GGA-PBEsol run on weberite-type calcium pyroantimonate, P_{O} (2-fold site), 1 in 28 finished: net spin moment of the cell = 1 μB, largest spin moment on one atom = 0.437 μB